First-principles data

zincblende AlAs, defect pair of a Te-on-As substitution and a Be-on-Al substitution (TeAs–BeAl), charge 0, atom: Be with 3 As at 2.27 Å and 1 Te at 2.54 Å, part of the defect by r2SCAN ΔSCF (remark: such values missed their lab check, which had only other elements; one k-point can split like atoms by about 0.3 eV; less sure, as charge may have moved towards the hole) → ΔE_B(Be 1s) relative to Be_Al (q = -1) 0.57 eV
4H-SiC, defect pair of a F-on-C substitution and a Be-on-Si substitution (FC–BeSi), 4H polytype, charge +1, on the C site with 4 Si at 1.89 Å and the Si site with 4 C at 1.89 to 1.90 Å, atom: Be with 3 C at 1.79 to 1.80 Å, part of the defect by PBEsol ΔSCF on r2SCAN geometries (remark: such values missed their lab check, which had only other elements) → ΔE_B(Be 1s) relative to Be_Si (q = -2) 1.77 eV
zincblende GaAs (space group F-43m), defect pair of a Si-on-Ga substitution and a Be-on-Ga substitution (SiGa–BeGa), charge 0, atom: Be with 4 As at 2.28 to 2.34 Å, part of the defect by PBEsol ΔSCF on r2SCAN geometries (remark: such values missed their lab check, which had only other elements; one k-point can split like atoms by about 0.3 eV; less sure, as charge may have moved towards the hole) → ΔE_B(Be 1s) relative to Be_Ga (q = -1) 0.29 eV
C (space group Fd-3m), Be on C's site next to N on C's site, charge -1, atom: Be with 3 C at 1.64 Å and 1 N at 1.65 Å, part of the defect by PBEsol ΔSCF on r2SCAN geometries (remark: such values missed their lab check, which had only other elements; one k-point can split like atoms by about 0.3 eV) → ΔE_B(Be 1s) relative to Be_C (q = -2) 1.93 eV